When an In atom (bonded to 6 O; 3.95 Å from the defect) at an O vacancy (charge 0; the missing O was bonded to 1 In, 1 Ga and 2 Zn; nearest metals In at 1.7 Å, Ga at 1.7 Å, Zn at 2.4 Å, Zn at 2.8 Å and In at 3.6 Å) in a-InGaZnO₄ is calculated with LAK on r2SCAN geometries (remark: such values missed their lab check, which had only other elements; a learned potential made the glass), the ¹¹⁵In nuclear quadrupole coupling constant (C_Q) is 144 MHz.